the SrCuBiS<sub>3</sub>(010) surface in P2<sub>1</sub>/m (5.9 Å slab) was studied in HSE06, where its calculated band gap equals 1.47 eV. Within TM, the IrB<sub>2</sub>(100) surface in Pmmn (6.3 Å slab) is found to have a surface energy of 2.28 J/m2. A neutral vacant Pt site (Va<sub>Pt</sub>) (next to 10 Pt and 2 Te) in Pt<sub>8</sub>Te in I4/mmm (27-atom host supercell) was studied in r²SCAN, where its density of states within about 0.4 eV of the Fermi level equals 0.841 states/eV per atom. Within HSE06, the Nb<sub>4</sub>V<sub>2</sub>C<sub>3</sub>(10-10) surface in P31m (18.2 Å slab) is found to have a work function of 3.30 eV.